Computed values

Calculations on BeCdZn2Te4 (R3m) with MS-PBEl (remark: doubtful: the cell isn't fully relaxed) yield a mean electron mass of 0.12 m_e. Calculations on AgAlAuY (F-43m, cubic) (using the YAuAgIn cell parameters) with r²SCAN yield a density of states within about 0.2 eV of the Fermi level of 0.385 states/eV per atom, a mean Fermi velocity of 7.167 10⁵ m/s, a Drude plasma energy (mean over directions) of 5.112 eV and a resistivity times mean free path, ρλ (mean over directions) of 14.64 10⁻¹⁶ Ω m².